monoclinic Ba$_{2}$Mg$_{3}$Si$_{4}$ (C2/m, no. 12) by DFT (r2SCAN) → average volume per atom 24 A^3/atom
monoclinic Ca$_{3}$TeO$_{6}$ (tricalcium tellurate) (P2$_{1}$/c, no. 14) by HSEsol → average volume per atom 13 A^3/atom